Computed values

low-cristobalite SiO2(101) (single-silanol coverage: 4.9 nm⁻²), band of the bend of OH bonded to Si (mixed with the Si-O stretch of OH bonded to Si; motion of the slab's own bonds; the lower in wavenumber of 2 such; one mode per cell) at the reacting site after the step O-H* + Hf(MeCp)2Me(OMe) → O-Hf(MeCp)Me(OMe)* + MeCpH, simulation cell of 1.6 nm² by rev-vdW-DF2 (remark: such values missed their lab check in r2SCAN+rVV10; the product may have lower forms) -> ω_harm 965 cm-1